Q: What does rev-vdW-DF2 give for the reaction Al(CH3)2Cl* → Al(CH3)2* + Cl* on Al-terminated γ-TiAl(110) precovered with 6.6 I per nm² (1.37 nm² cell) (remark: the surface itself rearranges; the layer rearranges into a higher form than its reference, and a lower one may exist; may include a further rebuilding of the surface)?
A: The Al-Cl separation at the saddle point for the dissociating bond is 2.74 Å, the magnitude of the imaginary vibrational wavenumber at the saddle point, slab kept rigid is 52 cm^-1, the net Bader charge of the adsorbate at the transition state is -0.11 e and the change in forward activation energy on including zero-point energy is 0.00 eV.

Q: What does rev-vdW-DF2 give for the reaction AlHCl2* → AlHCl* + Cl* on Al/Cu-terminated θ-CuAl2(101)?
A: The Al-Cl separation at the saddle point for the dissociating bond is 3.15 Å, the magnitude of the imaginary vibrational wavenumber at the saddle point, slab kept rigid is 67 cm^-1, the net Bader charge of the adsorbate at the transition state is -0.34 e and the change in forward activation energy on including zero-point energy is -0.03 eV.

Task: estimate the rev-vdW-DF2 result for AlCl₃(ad) → AlCl₂(ad) + Cl(ad) on Al/Ir-terminated IrAl(110) precovered with 3.9 × 10¹⁴ Al atoms/cm² (1.02 nm² cell).
Answer: Al-Cl separation at the saddle point for the dissociating bond 2.63 Å, magnitude of the imaginary vibrational wavenumber at the saddle point, slab kept rigid 95 cm^-1, net Bader charge of the adsorbate at the transition state -1.28 e and change in forward activation energy on including zero-point energy -0.03 eV

Task: estimate the rev-vdW-DF2 result for the surface reaction AlClI₂* → AlI₂* + Cl* on aluminum-terminated D023-ZrAl₃(110).
Answer: Al-Cl separation at the saddle point for the dissociating bond 3.02 Å, magnitude of the imaginary vibrational wavenumber at the saddle point, slab kept rigid 68 cm^-1, net Bader charge of the adsorbate at the transition state -1.41 e and change in forward activation energy on including zero-point energy -0.01 eV